GGA-PBEsol gives a (0 1 0)-oriented In2CuSe3Cl surface [Cm, no. 8] (4.1 Å thick layer) a calculated band gap of 0.93 eV.
HSEsol gives the (110) surface of Sc3Pd2Zn [P4/mmm] (9.3 Å film) a density of states within about 0.2 eV of the Fermi level of 0.575 states/eV per atom.
r²SCAN predicts that a (11-20)-oriented ZnHgSSe surface [R3m, no. 160] (4.0 Å thick layer) has an ionization energy of 6.02 eV.
AM05 gives barium replacing potassium in KFrCl2 [R-3m, no. 166] (1 of 7 replaced) (remark: doubtful: it includes the strain energy of another functional's geometry) a substitution energy of 0.44 eV.
LDA gives Zn2RuSi [P63/mmc, no. 194] a calculated band gap of 0.00 eV.
r2SCAN+SOC predicts that WTa2B2 [P4/mbm, no. 127] has a density of states within about 0.2 eV of the Fermi level of 0.168 states/eV per atom.
r2SCAN+rVV10 gives ruthenium replacing zinc (site 5 of 8) in ZnS [P3m1, no. 156] (1 of 24 replaced) a net spin moment of the cell of 2 μB and a largest spin moment on one atom of 1.302 μB.
GGA-PBEsol predicts that a substitutional zinc atom in diamond-cubic Ge [Fd-3m, no. 227] (1 of 54 replaced) has a density of states within about 0.4 eV of the Fermi level of 0.107 states/eV per atom.
BLYP+U predicts that a (1 0 0)-oriented VBiO4 surface [C2, no. 5] (12.6 Å thick layer) has a calculated band gap of 3.14 eV.
GGA-PBEsol predicts that the (010) surface of In2PAs [Pmc21] (21.9 Å film) has a surface energy of 0.49 J/m2.
GGA-PBEsol gives Bi2Au2NaK3 [Pm, no. 6] (remark: doubtful) a static dielectric constant of 18.9.
LDA gives CaMg3O8 [R-3] a calculated band gap of 3.23 eV.
HISS predicts that scandium replacing vanadium in 1T-VS2 (1 of 9 replaced) (remark: doubtful: the run may have ended in a false, metastable or unconverged electronic or spin state) has a net spin moment of the cell of 8 μB and a largest spin moment on one atom of 1.584 μB.
optB88-vdW predicts that a neutral vacancy on the carbon sublattice (next to 6 Zr) in ZrHfCTe [P-3m1, no. 164] (32-atom simulation cell) has a density of states within about 0.4 eV of the Fermi level of 0.377 states/eV per atom.
HSE predicts that Ge substituting for Si in Hf3C2Si [P63/mmc] (25% Ge) has a density of states within about 0.4 eV of the Fermi level of 0.226 states/eV per atom.
LDA predicts that the (100) surface of Ti3MoIr2 [Cmmm] (10.9 Å film) has a work function of 4.36 eV.
r²SCAN gives MgLa2CBi [P4/mmm, no. 123] a density of states within about 0.4 eV of the Fermi level of 0.426 states/eV per atom.
r²SCAN gives a neutral selenium-on-scandium antisite (next to 4 As and 2 Se) in Sc2AsSe [P4/mmm, no. 123] (32-atom simulation cell) a mean outward shift of the defect site's first shell of neighbours of 0.002 Å and a largest shift of a host atom of 0.188 Å.
GGA-PBEsol predicts that a (1 0 1)-oriented Tl2SeI4 surface [I4/mmm, no. 139] (5.9 Å thick layer) has an electron affinity of 3.91 eV.
GGA-PBEsol gives platinum replacing magnesium in bridgmanite (MgSiO3) (1 of 8 replaced) a net spin moment of the cell of 2 μB and a largest spin moment on one atom of 1.167 μB.
PET-MAD-S 1.6 (machine-learned potential) gives Ge substituting for Sb (site 2 of 3) in Al4B2As3Sb3 [Cm] (1 in 9) a substitution energy of 0.37 eV.
v2-sregTM gives the (10-11) surface of Ca4Ga2Al [R-3m] (13.1 Å film) a work function of 3.02 eV.
r²SCAN predicts that a neutral vacancy on the carbon sublattice (site 6 of 6) in V2WNb3C6 [Pm, no. 6] (24-site supercell, all Δμ = 0 relative to the elemental phases) has a formation energy of 0.24 eV.
HSEsol predicts that Sb5Se8 [F-43m] has a calculated band gap of 0.00 eV.
AM05 gives RbInMo2O8 [P-3m1] a calculated widest gap near the Fermi level of 4.162 eV and a calculated gap between filled and empty levels of 4.162 eV.
HISS gives gold replacing platinum (6-fold site) in AuBe5-type Pt5U (Au doping level: 20%) a density of states within about 0.4 eV of the Fermi level of 0.318 states/eV per atom, a spin polarisation near the Fermi level of 0.48 %, a net spin moment of the cell of 2.018 μB and a largest spin moment on one atom of 1.973 μB.
r2SCAN+rVV10 gives Zn substituting for Sn in L12 Pd3Sn [Pm-3m] (1 in 8) (remark: doubtful) a substitution energy of 0.89 eV.
AM05 gives YLa3Ba3O9 [R3, no. 146] (remark: doubtful: it includes the strain energy of another functional's geometry) an energy of mixing from Ba3Y4O9 and Ba3La4O9 in the R3 structure of 15.66 meV/atom.
r2SCAN+rVV10 predicts that SnNa2Br4 [Cmmm, no. 65] has a calculated widest gap near the Fermi level of 2.906 eV and a calculated gap between filled and empty levels of 2.906 eV.
BEEF-vdW predicts that Pd2NiSb6 [P-31m] has a density of states within about 0.2 eV of the Fermi level of 0.407 states/eV per atom.
GGA-PBEsol predicts that the (010) surface of TiRu6Al5 [Cmmm] (6.3 Å film) has a work function of 4.75 eV.
PBEsol+DMFT gives PdCoP [P4/nmm, no. 129] a largest lasting moment of a d shell in the paramagnet of 0.027 μB and a largest instantaneous moment of a d shell of 1.353 μB.